DFT results

NiCrTe4 (C2/m) was studied in r2SCAN+rVV10, where its number of electrons in occupied 3d states per Ni atom equals 8.8, its nickel 3d band centre (filled states only, Fermi level at zero) equals -2.51 eV, its number of electrons in occupied 3d states per Cr atom equals 5.0, its chromium 3d band centre (filled states only, Fermi level at zero) equals -2.03 eV, its number of electrons in occupied 5s states per Te atom equals 1.9 and its tellurium 5s band centre (filled states only, Fermi level at zero) equals -11.35 eV.